DFT results

According to r²SCAN on HSE06 geometries, N on Si's site in beta-Si3N4 (P63/m) (charge +2, spin 1/2, about Cs symmetry, nucleus: N with 3 Si at 1.72 to 1.76 Å, 2.77 Å from the atom with the most spin, mean of 2 alike) has an e²Qq/h (¹⁴N) of -1.80 MHz and a net spin within the atom's Voronoi cell of 0.072 electrons.

According to r²SCAN on HSE06 geometries, a silicon–vacancy defect pair (Si_Ga–V_Ga) in GaN (charge 0, spin 1, about C1 symmetry, nucleus: N with 3 Ga at 1.92 to 1.93 Å, with the most spin) (remark: the ground state is unsure) has an e²Qq/h (¹⁴N) of 3.72 MHz and a net spin within the atom's Voronoi cell of 0.792 electrons.